* Th2In in I4/mcm, (201) surface: r2SCAN specific surface energy 1.21 J m⁻²
* L21 AlPd2Sc (331) surface: r2SCAN specific surface energy 1.53 J m⁻²
* monoclinic CuCa4 (001) surface in C2/m: r2SCAN specific surface energy 0.47 J m⁻²
* hexagonal Ru3YB2 (11-20) surface in P6/mmm: r2SCAN specific surface energy 2.31 J m⁻²
* V3Mo3Si2 in R32, (02-21) surface: r2SCAN specific surface energy 3.13 J m⁻²
* orthorhombic Sc2CeS4 (131) surface in Cmcm: r2SCAN specific surface energy 0.73 J m⁻²
* TbCoSi3 in I4mm, (101) surface, no spin: r2SCAN specific surface energy 1.54 J m⁻²
* Cu3SbTe4 in I-42m, (211) surface: r2SCAN+rVV10 specific surface energy 0.47 J m⁻²
* rhombohedral Al15Mg2La2 (10-11) surface in R-3m: r2SCAN specific surface energy 0.93 J m⁻²
* MnV2O5 in Cmcm, (010) surface: r2SCAN specific surface energy 0.77 J m⁻²
* B2 AgSc (110) surface: r2SCAN specific surface energy 1.26 J m⁻²
* ZnIn2SnAs4 in I-42m, (103) surface: r2SCAN specific surface energy 0.69 J m⁻²
* tetragonal Pd2BaLi4 (301) surface in P42/mnm: r2SCAN specific surface energy 0.66 J m⁻²
* monoclinic Ti2Sc2N3 (11-3) surface in C2/m: r2SCAN specific surface energy 1.46 J m⁻²
* orthorhombic NiHfSi (013) surface in Pnma, no spin: r2SCAN specific surface energy 2.33 J m⁻²
* tetragonal Zr6Ge2O (101) surface in P4/mnc: r2SCAN specific surface energy 1.40 J m⁻²
* rhombohedral Ir3Fe5 (20-25) surface in R-3m: r2SCAN+rVV10 specific surface energy 2.74 J m⁻²
* tetragonal Cd12Nd (001) surface in I4/mmm: r2SCAN specific surface energy 0.75 J m⁻²
* monoclinic In2Mg3S6 (110) surface in C2/m: r2SCAN specific surface energy 0.47 J m⁻²
* orthorhombic CdLuRbTe3 (011) surface in Cmcm: r2SCAN+rVV10 specific surface energy 0.42 J m⁻²
* cubic rhodium silicide (110) surface in P213: r2SCAN specific surface energy 1.63 J m⁻²
* cubic AuIrTi6 (110) surface in Pm-3: r2SCAN specific surface energy 2.17 J m⁻²
* tetragonal RbLaSiC4N8 (100) surface in I-4: r2SCAN+rVV10 specific surface energy 0.77 J m⁻²
* cubic In3O4 (111) surface in Fd-3m: r2SCAN specific surface energy 0.40 J m⁻²